formula & system & theory & remark & decadic logarithm of the rate of uptake on adsorbate-free Si normalised to that on SiO$_{2}$ (lower bound, 400 °C) & decadic logarithm of the rate of uptake on adsorbate-free Si normalised to that on SiO$_{2}$ (lower bound, 500 °C) & decadic logarithm of the rate of uptake on adsorbate-free Si normalised to that on SiO$_{2}$ (lower bound, 600 °C) & log₁₀ of the bare Si to SiO$_{2}$ uptake-rate ratio at 400 °C (upper limit) & log₁₀ of the bare Si to SiO$_{2}$ uptake-rate ratio at 500 °C (upper limit) & log₁₀ of the bare Si to SiO$_{2}$ uptake-rate ratio at 600 °C (upper limit) \\
\hline
bare Si(100), with buckled dimers (p(2×2)) versus amorphous SiO2 with 4.1 OH per nm² & initial uptake of B2H6 with no inhibitor, precursor at 10 Pa & transition-state theory on HSE06-D3(BJ)//r²SCAN+rVV10 (no better than guessing on published processes) & r2SCAN+rVV10 missed its lab check on sticking probabilities; first steps on ideal surfaces, not a film's selectivity; one patch of a glass that a learned potential made; the limits are for a further step that takes 1 s or no time; the slab has a lower form; this approach missed its lab check on selectivity; uptake on bare Si may be too low & 5.8 & 3.4 & 1.6 & 7.2 & 6.2 & 5.5 \\